Calculated properties

crystal, space group, case, theory, remark, calculated bandgap [eV], expt.
CsK2Cl3, Immm, -, HSE12, -, 6.56, -
NiWO4, P2/c, -, HSE06 hybrid DFT, not the ground state, 3.18, band gap = 2.97 eV (wolframite)
InAl2, P-3m1, "(11-20) surface, 7.5 Å film", WC, -, 0.00, -
BaSr8Ca4, -, "(100) surface slab, thickness ≈ 7 Å, indices referred to the ordered cell, Eu substituted for the outermost Ca", HISS, -, 0.00, -
Li2RuSnO6(100) surface, Pnn2, t_film = 4.9 Å, r2SCAN meta-GGA, -, 0.73, -
Y2HfGa2, -, "(100) film, about 14 Å thick (on the ordered crystal's own axes), with Al for the outermost Ga", r2SCAN meta-GGA, -, 0.00, -
UPTe, I4/mmm, "(100) surface, 4.0 Å film", HISS, -, 0.00, -
Fe6PtPdNi2, P4mm, -, BEEF-vdW, -, 0.00, -